Simulation summary

* layered hexagonal GaN kept flat, O substituting on 12.5% of the anion sites, with vacancies on 4.17% of the cation sites compensating, unstrained Ga₄₆N₄₂O₆ supercell: DFT (PBEsol) (remark: not checked against measurements) a lattice parameter 3.311 Å, unit-cell edge c 4.668 Å
* ScCuGe in P6̄2m, crystal structure from r2SCAN: r2SCAN + SOC + Boltzmann transport with a constant relaxation time (remark: the same calculation in r2SCAN missed its lab check on Hall coefficients for a constant mean free path; the mean Hall coefficient's sign depends on the scattering that is assumed; so anisotropic that a polycrystal's value can lie far from the mean) initial slope dρ_H/dB of the ordinary Hall resistivity for B ∥ a at 295 K (negative if electron-like) -11.8 ×10⁻¹⁰ m³/C, low-field ordinary Hall coeff. (295 K, B ∥ c, n-type negative) 47.9 ×10⁻¹⁰ m³/C, ordinary R_H at 295 K (low-field limit, directional average, negative if electron-like) 8.12 ×10⁻¹⁰ m³/C